1. 4H-SiC, scandium-magnesium pair (Sc_Si–Mg_Si), 4H polytype, charge +1, spin 2, on the hexagonal site of Si and the quasi-cubic site of Si, about Cs symmetry, nucleus: C with 2 Si at 1.82 Å, 1 Mg at 2.09 Å and 1 Sc at 2.16 Å, 3.3 Å from the atom with the most spin: PBEsol on HSE06 geometries (remark: the ground state is unsure; not a gapped ground state in this method) A_iso(¹³C) 5.91 MHz, ¹³C anisotropic hyperfine parameter b (A∥ = a + 2b) 8.63 MHz, spin-up minus spin-down electron count in the atom's Voronoi cell 0.453 electrons
2. diamond (C), vacancy-aluminum pair (V_C–Al_C), charge -1, spin 1, about D3d symmetry, nucleus: C with 4 C at 1.53 to 1.55 Å, 2.45 Å from the atom with the most spin, mean of 12 alike: r2SCAN on HSE06 geometries (remark: in a test radical the isotropic part was over 25% off the all-electron value) A_iso(¹³C) 5.58 MHz, ¹³C anisotropic hyperfine parameter b (A∥ = a + 2b) 1.36 MHz